| formula | case | method | remark | result |
|---|---|---|---|---|
| pristine Ru(0001) | C atom (in C2H5; bonded to 3 H and C; one of 2 alike) of reacted GaEt3 (split into C2H5Ga (on Ru) and 2 × C2H5 (on Ru)), θ = 0.99 nm⁻² | PBEsol ΔSCF on r²SCAN+rVV10 geometries | not checked against measurements; other products may be lower | C 1s core-electron binding energy shift (ΔCEBE) from C bonded to 3 H and C in an isolated GaEt3 molecule, with the adsorbate-free slab's work function added -0.54 eV |
| α-cristobalite SiO2(101) with 4.9 single silanols per nm² | C atom (in C4H14N3Sn; bonded to 3 H and N; one of 4 alike) of the adsorbed product of the step O-Sn(NMe2)3* + NH3 → O-Sn(NH2)(NMe2)2* + HNMe2 (earlier: Sn(NMe2)4 binds at O-H and loses NMe2 as HNMe2), coverage 0.61 per nm² | PBEsol ΔSCF on r²SCAN+rVV10 geometries | not checked against measurements; the product may have lower forms | C 1s BE shift vs. C bonded to 3 H and N in Sn(NMe2)4(g) 0.35 eV |
| pristine Mo(110) | C atom (bonded to H and 2 C) of intact adsorbed HfCp2Me2, θ = 0.89 nm⁻² | RPBE ΔSCF on r²SCAN+rVV10 geometries | not checked against measurements; partly dissociated, with a bond stretched by over 18%; at best metastable, as a reacted form is lower | core-level C 1s binding-energy shift (relative to C bonded to H, 2 C and Hf in gaseous HfCp2Me2, after adding the adsorbate-free surface's work function) -1.47 eV |
| fluorinated monoclinic HfO2(-111) with a surface F density of 18.3 × 10¹⁴ cm⁻² | C atom (in C2H6, which has no bond to the surface; bonded to 3 H and C; one of 2 alike) of reacted AlMe3 (split into CH3Al (on F) and C2H6 (with no bond to the surface)), θ = 0.76 nm⁻² | PBEsol ΔSCF on r²SCAN+rVV10 geometries | not checked against measurements; the surface is metastable, as it has a lower form; other products may be lower | C 1s CLS (reference: C bonded to 3 H and Al in TMAl gas) 1.15 eV |
| bare α-Al2O3(0001) | C atom (bonded to 3 H and C; C-C 1.48 Å) of intact adsorbed acetylacetone (enol), coverage 0.73 per nm² | PBEsol ΔSCF on r²SCAN+rVV10 geometries | not checked against measurements; at best metastable, as a reacted form is lower | C 1s core-level shift (CLS) referenced to the C atom bonded to 3 H and one C, 1.50 Å from the adjacent heavy atom, in an isolated acetylacetone molecule -0.29 eV |